DFT results

Task: estimate the r²SCAN result for Rh4LiSn7 [C2/m, No. 12] (dopants on nearby sites).
Answer: shortest distance between the two Li atoms 3.021 Å

Task: estimate the r²SCAN result for LiW15 [R-3m, No. 166] (dopants far apart).
Answer: shortest distance between the two Li atoms 5.237 Å